PBEsol+U gives KLi2VO4 (space group I-42m, No. 121) a calculated band-gap energy of 4.29 eV.

HSE06 gives ZrV3C4 (space group R-3m) a calculated band-gap energy of 0.00 eV.

HSE06 predicts that Nb5Co5RuPt (space group Imm2, No. 44) has a calculated band-gap energy of 0.00 eV.

rVV10 predicts that a freestanding sheet of Cu2MoSe4 (space group I-42m, No. 121) (2 layers) has a calculated band-gap energy of 0.88 eV.

r²SCAN+SOC predicts that a (100) slab of Sr2CaZn9 (space group C2/m, No. 12) (9.0 Å film) has a calculated band-gap energy of 0.00 eV.

HSE06+D3(BJ) gives NbSnS2Se2 (space group P-1, No. 2) a calculated band-gap energy of 0.00 eV.

HSE06 gives a (110) slab of TiTaNiAu (space group P4mm, No. 99) (6.7 Å film) a calculated band-gap energy of 0.00 eV.

In the lab, bulk MoRh (phase not stated) shows a band gap of 0 eV (a metal, no gap). r2SCAN gives a (100) slab of B19 MoRh (space group Pmma, No. 51) (8.8 Å film) a calculated band-gap energy of 0.00 eV.

HSE06 gives a slab cut parallel to the (10-10) plane of Ca2YGa6 (about 13 Å thick ({11-20} on the underlying hexagonal axes)) a calculated band-gap energy of 0.00 eV.

HSEsol gives a slab cut parallel to the (110) plane of Au8Ag (about 12 Å thick ({100} on the underlying cubic axes)) a calculated band-gap energy of 0.00 eV.

HSE06 gives the (110) surface of CaScHf2N4 (space group Imma) (6.9 Å film) a calculated band-gap energy of 0.00 eV.

r²SCAN+rVV10 gives ZnCd7S2Se4Te2 (space group Imm2, No. 44) a calculated band-gap energy of 0.46 eV.

PBEsol gives LaY3Sn4 (space group Cm, No. 8) a calculated band-gap energy of 0.00 eV.

r2SCAN predicts that a (110) slab of SrLaAgIn (space group F-43m, No. 216) (5.5 Å film) has a calculated band-gap energy of 0.00 eV.

LAK predicts that the (010) surface of Ag2PdO2 (space group Immm) (4.5 Å film) has a calculated band-gap energy of 0.00 eV.

PBEsol predicts that Ti12HfIn3 (space group Imm2) has a calculated band-gap energy of 0.00 eV.